Formula & Symmetry & Method & Result \\
\hline
AgBS2 & R3c & r²SCAN & effective mass of holes in the a–b plane 2.4 m0; c-axis hole effective mass 3.3 m0 \\
CaVSb2O8 & Cmmm & r²SCAN+U & computed energy band gap 0.81 eV \\
BrClHgO2Pb2 & Cm & r²SCAN & electron effective mass along a direction 14° from [001] 0.92 m0; electron mass transverse to that direction 0.52 m0 \\
Ag2CrCl6 & P-1 & r²SCAN+U+rVV10 & Ag 4d contribution to N(EF) in states per eV per Ag atom 0.50; Cr 3d contribution to N(EF) in states per eV per Cr atom 0.028; Cl 3p contribution to N(EF) in states per eV per Cl atom 0.24 \\